dielectric-dependent PBE0 gives amorphous Ga2O3 on 4H-SiC (remark: a learned potential made the glass) a computed forbidden gap width of the dielectric of 4.69 eV. dielectric-dependent PBE0 predicts that amorphous Al$_{0.6}$Zn$_{0.4}$O$_{0.95}$N$_{0.24}$ deposited on GaN (remark: a learned potential made the glass) has a computed forbidden gap width of the dielectric of 4.61 eV. dielectric-dependent PBE0 gives amorphous Al$_{0.5}$Ta$_{0.5}$O$_{1.45}$N$_{0.36}$ deposited on 4H-SiC (remark: a learned potential made the glass) a computed forbidden gap width of the dielectric of 4.77 eV. dielectric-dependent PBE0 predicts that amorphous Be$_{0.8}$Zr$_{0.2}$O$_{1.2}$ deposited on 4H-SiC (remark: a learned potential made the glass) has a computed forbidden gap width of the dielectric of 7.11 eV. dielectric-dependent PBE0 predicts that amorphous Al$_{x}$B$_{1-x}$N (x = 0.8) deposited on GaN (remark: a learned potential made the glass) has a computed forbidden gap width of the dielectric of 4.22 eV. dielectric-dependent PBE0 predicts that amorphous Ti$_{0.7}$La$_{0.3}$O$_{1.85}$ deposited on GaN (remark: a learned potential made the glass) has a computed forbidden gap width of the dielectric of 4.97 eV. dielectric-dependent PBE0 predicts that amorphous Zr0.9Ge0.1O2 on GaN (remark: a learned potential made the glass) has a computed forbidden gap width of the dielectric of 5.48 eV. dielectric-dependent PBE0 predicts that amorphous Al$_{0.9}$In$_{0.1}$O$_{1.5}$ deposited on GaN (remark: a learned potential made the glass) has a computed forbidden gap width of the dielectric of 6.05 eV.